Within GGA-PBEsol, the (010) facet of SnGaAu3 (space group P2_1/m) (8.4 Å thick film) is found to have a work function of 4.69 eV.
Mg2YAu (space group Cmcm) was studied in PET-OMAD-S (machine-learned potential), where its ΔH_f equals -0.52 eV atom⁻¹.
The (110) facet of InFe2Nb (space group Fm-3m) (4.3 Å thick film) was studied in r²SCAN, where its net spin moment equals 1.09 μ_B/atom.
Within r²SCAN, SnMgKCsS4 (space group I222) is found to have a m_h* (harmonic average over directions) of 0.883 m_e, a Voigt–Reuss–Hill shear modulus of 13.62 GPa, a VRH-averaged elastic modulus E of 34.62 GPa, a mixing energy relative to Cs2MgSnS4 and K2MgSnS4 in the I-42m structure of 11.69 meV per atom, a polycrystalline Poisson's ratio ν (Hill average) of 0.271 and a longitudinal sound speed in the polycrystalline material of 3.629 km/s.
The (010) facet of Ni6Pd2Fe (space group C2/m) (7.1 Å thick film) was studied in r²SCAN, where its density of states N(E) averaged over approximately E_F ± 0.2 eV equals 0.943 states/eV per atom, its DOS spin polarization near E_F equals -73.20 % and its max. atomic spin moment m_s equals 3.401 μ_B.
SnCa6Sr6Si5 (space group P-6) was studied in GGA-PBEsol, where its ΔH_f equals -0.47 eV atom⁻¹.
The (010) surface of V2Mo13 (space group P-1) (12.7 Å film) was studied in r2SCAN+SOC (remark: doubtful: it includes the strain energy of another functional's geometry), where its surface energy per unit area equals 3.24 J/m².
Within HSE03, the (010) facet of NiFe5 (space group C2/m) (14.6 Å thick film) (remark: not the ground state) is found to have a calculated band-gap energy of 0.00 eV.
CeN (space group Fm-3m) was studied in r²SCAN, where its density of states N(E) averaged over approximately E_F ± 0.4 eV equals 1.409 states/eV per atom.
Within vdW-DF-C09, the (010) facet of CuV3 (space group Cmmm) (5.8 Å thick film) (remark: doubtful: it includes the strain energy of another functional's geometry) is found to have a surface energy per unit area of 2.90 J/m².
Co substituting for Al (11-fold site) in IrAl3 (space group P63/mmc) (16.7% Co) was studied in r²SCAN, where its density of states N(E) averaged over approximately E_F ± 0.4 eV equals 0.495 states/eV per atom.
Within DFT-LDA, a neutral missing Sn atom (v_{Sn}) in SnGa2In (space group P4/nmm) (vs. pure elements, 32 atoms/cell) (remark: doubtful: it includes the strain energy of another functional's geometry) is found to have a ΔE_f of 0.35 eV.